ZnSe0.5625S0.4375/AlAs0.4375P0.3125Sb0.25 (substrate: Ge(110)); HSE06 + SOC; valence band step from AlAs0.4375P0.3125Sb0.25 to ZnSe0.5625S0.4375: -1.125 eV; calculated E_g(ZnSe0.5625S0.4375): 2.430 eV; calculated E_g(AlAs0.4375P0.3125Sb0.25): 1.378 eV
β-Ga1.5Al0.5O3/β-Ga1.25Al0.75O3 (substrate: β-Ga2O3(−201)); a dielectric-dependent hybrid + SOC (remark: this method failed a lab check: barrier for holes); valence band step from β-Ga1.25Al0.75O3 to β-Ga1.5Al0.5O3: 0.087 eV